Crystal  Symmetry  Case  Method  Density of states within about 0.4 eV of the Fermi level [states/eV per atom]  Energy relative to the unstrained cell [meV/atom]  Mean in-plane stress, positive in tension [GPa]
PdPt₂Co₃O₆  C2/m, monoclinic  -2.4% biaxial strain in the (001) plane  PBEsol  0.275  17.41  -11.59